Computed values

1. CO2 (Pa-3): LDA (remark: doubtful: it includes the strain energy of another functional's geometry) E_form -1.4 eV atom⁻¹
2. InGaAl₄Sb₂As₄ (C2/m, #12): r2SCAN mean atomic volume 21 Å3/atom
3. Pb2FeMoO6 (Fm-3m), on the lattice of Ba2FeMoO6: WC calculated Eg 0.0 eV
4. scandium zirconium phosphide (ScZrP₂) (P4/mmm, #123): OFR2 mean atomic volume 18 Å3/atom
5. C₃H₂₀Cl₂N₂O₅Pt (P1̄, #2): DD-r2SCANH calculated direct band gap 5.793 eV
6. MgZn₃Se₃Te (R3m, #160): r2SCAN average electron effective mass 0.15 m0
7. Ni₂Ag₂Cu₃Al₃ intermetallic (Cm, #8), at 3 GPa: LDA electronic density of states near the Fermi level (within about 0.2 eV) 0.381 states/eV per atom
8. magnesium sodium tin sulfide (MgNa₂SnS₄) (P4̄2m, #111): SOGGA (remark: doubtful) hole eff. mass (directional harmonic avg.) 1.627 m0
9. gadolinium yttrium phosphide (GdYP₂) (R3̄m, #166), -2.4% biaxial strain in the (0001) plane: r2SCAN electronic density of states near the Fermi level (within about 0.2 eV) 0.090 states/eV per atom, spin polarization P close to the Fermi level 21.75 %, maximum local spin moment 6.791 μ_B
10. Ga₂SeTe₂ (Imm2, #44): WC (remark: doubtful: it includes the strain energy of another functional's geometry) E_form -0.3 eV atom⁻¹
11. orthorhombic copper cadmium germanium sulfide, -1.6% uniaxial strain along [001]: r2SCAN hole eff. mass (directional harmonic avg.) 0.487 m0, strain energy per atom 1.983 meV atom⁻¹, σ (uniaxial, tension positive) -1.891 GPa
12. BaAgInGa₂ intermetallic (Imm2, #44): r2SCAN electronic density of states near the Fermi level (within about 0.2 eV) 0.379 states/eV per atom